Calculated properties

* tetragonal In2TiGe (space group P4/nmm): DFT (r2SCAN) formation energy from the elements -0.2 eV per atom
* V2Pd3Au (space group Cm): DFT (r2SCAN) formation energy from the elements -0.3 eV per atom
* monoclinic FeVO4H2 (space group P2_1/m): r2SCAN+U formation energy from the elements -1.7 eV per atom
* monoclinic boron trifluoride (space group P2_1/c): r2SCAN+rVV10 formation energy from the elements -3.0 eV per atom
* HfMo3O6 (space group P2/m): DFT (r2SCAN) formation energy from the elements -2.3 eV per atom
* cubic BeFe2W (space group Fm-3m): DFT (r2SCAN) formation energy from the elements 0.1 eV per atom
* orthorhombic CuNiSrLi2N2 (space group Amm2): DFT (r2SCAN) formation energy from the elements -0.5 eV per atom
* triclinic Cu2WV (space group P-1): DFT (r2SCAN) formation energy from the elements 0.0 eV per atom
* triclinic MoMg2Se3 (space group P1): r2SCAN+rVV10 formation energy from the elements -1.1 eV per atom
* hexagonal PtCaBaAs2 (space group P6_3mc): DFT (r2SCAN) formation energy from the elements -1.1 eV per atom
* CuFeVO5 (space group Pnnm): DFT (r2SCAN) formation energy from the elements -1.8 eV per atom
* tetragonal V2TiO6 (space group I4/mmm): r2SCAN+U formation energy from the elements -2.4 eV per atom
* tetragonal Mn9C2N4 (space group P4_2/mnm): r2SCAN+rVV10 formation energy from the elements -0.4 eV per atom
* orthorhombic Sc2Ni2O5 (space group Cmc2_1): r2SCAN+U formation energy from the elements -2.7 eV per atom
* rhombohedral Ti6AsSe8 (space group R-3): DFT (r2SCAN) formation energy from the elements -1.2 eV per atom
* orthorhombic NiBa3Te4 (space group Pmmn): DFT (r2SCAN) formation energy from the elements -1.6 eV per atom
* Co2IrSn (space group P-3): DFT (r2SCAN) formation energy from the elements 0.0 eV per atom
* cubic MnSr2GeO6 (space group Fm-3m): DFT (r2SCAN) formation energy from the elements -2.5 eV per atom
* tetragonal GaInLi2Se4 (space group I-4): r2SCAN+rVV10 formation energy from the elements -1.0 eV per atom
* ScSiO3 (space group P21/c): DFT (r2SCAN) formation energy from the elements -3.3 eV per atom
* tetragonal aluminum phosphate (space group P4_2/m): r2SCAN+rVV10 formation energy from the elements -2.8 eV per atom [experiment: AlPO4 (phase not stated): formation enthalpy -1733.8 kJ/mol, or -2.9949 eV/atom (single crystal, 298 K)]
* ZnSnO (space group P3m1): r2SCAN+rVV10 formation energy from the elements -1.0 eV per atom
* CoPb (space group P4/nmm): DFT (r2SCAN) formation energy from the elements 0.1 eV per atom
* monoclinic Sn5C (space group Pm): DFT (r2SCAN) formation energy from the elements 0.1 eV per atom
* orthorhombic Zn3Ag2SiAs4 (space group Pmma): DFT (r2SCAN) formation energy from the elements -0.1 eV per atom
* rhombohedral VCa4O5 (space group R-3m): DFT (r2SCAN) formation energy from the elements -3.0 eV per atom
* V2O5 (space group P21/m): r2SCAN+U+rVV10 formation energy from the elements -2.2 eV per atom [experiment: V2O5 (Pmmn): formation enthalpy -370.6 kcal/mol (298.15 K)]
* tetragonal Be6SiP2S (space group P-4m2): r2SCAN+rVV10 formation energy from the elements -0.3 eV per atom
* hexagonal Cu3Co2Y (space group P6/mmm): DFT (r2SCAN) formation energy from the elements -0.1 eV per atom
* CrRhP (space group P-62m): DFT (r2SCAN) formation energy from the elements -0.7 eV per atom
* monoclinic BC8N (space group Cc): DFT (r2SCAN) formation energy from the elements -0.2 eV per atom
* orthorhombic BeSi2Sb2 (space group Pmma): r2SCAN+rVV10 formation energy from the elements 0.0 eV per atom